DFT results

formula & space group & case & method & remark & result \\
\hline
MnP-type NiSi & Pnma, #62 & - & PBEsol & - & near-Fermi-level density of states (DOS, window half-width ≈ 0.2 eV) 0.244 states/eV per atom \\
GeO$_8$Si$_2$Zr & P2/m, #10 & - & PBE & - & reciprocal of the direction-averaged inverse hole effective mass 1.654 m_e; isotropic shear modulus μ (Hill approximation) 137.4 GPa; VRH Young's modulus 343.7 GPa; maximum zone-centre phonon frequency ω$_{max}$ of the modelled cell 874.3 1/cm; excess enthalpy over a mechanical mixture of P2/m ZrGe$_3$O$_8$ and P2/m ZrSi$_3$O$_8$ 10.43 meV atom⁻¹ \\
fcc Pd & - & - & AM05 & - & near-Fermi-level density of states (DOS, window half-width ≈ 0.2 eV) 2.262 states/eV per atom; average electron speed at the Fermi level 2.809 10⁵ m/s \\
HgP4 & P21/c & (010) surface, 15.6 Å film & r2SCAN & - & mean distance to the closest neighbouring atom 2.256 Å; separation of the film's two opposite outermost atomic planes 14.71 Å; shortest interatomic contact 2.144 Å \\
ordered Ge$_{1.5}$Si$_{1.5}$N$_4$ & P$\bar{6}$, #174 & carbon on the nitrogen site ($\mathrm{C_{N}}$) (next to 1 Ge and 2 Si), 12.5% C doping & PBE & - & net spin magnetisation per cell 1 Bohr magnetons; maximum site-projected spin moment 0.864 Bohr magnetons \\
TiTaSi4 & C2/m & - & r2SCAN & - & mean atomic volume 14.5 Å3/atom \\
(11$\bar{2}$0)-oriented Al$_2$CS surface & P3m1, #156 & t$_{film}$ = 6.9 Å & HSE06@PBE & - & calculated bandgap energy 2.43 eV \\
Al$_2$Ga$_2$SSe$_3$ & P3m1, #156 & - & optB88-vdW & doubtful: it includes the strain energy of another functional's geometry & ΔE$_f$ -0.76 eV atom⁻¹ \\
Mo$_3$NbS$_4$Se$_4$ & P3m1, #156 & - & PBE+D3(BJ) & - & near-Fermi-level density of states (DOS, window half-width ≈ 0.4 eV) 0.213 states/eV per atom \\
(010)-oriented CdMgO$_4$Zn$_2$ surface & Amm2, #38 & t$_{film}$ = 8.0 Å & r2SCAN0+D4 & - & calculated smallest direct gap 1.521 eV \\
(110)-oriented MoB-type BW surface & - & t$_{film}$ = 4.4 Å & r2SCAN & - & γ$_{surf}$ 2.46 J/m² \\
(0001)-oriented alpha-Zr surface & P6$_3$/mmc, #194 & t$_{film}$ = 15.5 Å & PBE & - & mean distance to the closest neighbouring atom 3.097 Å; separation of the film's two opposite outermost atomic planes 12.69 Å; shortest interatomic contact 3.055 Å \\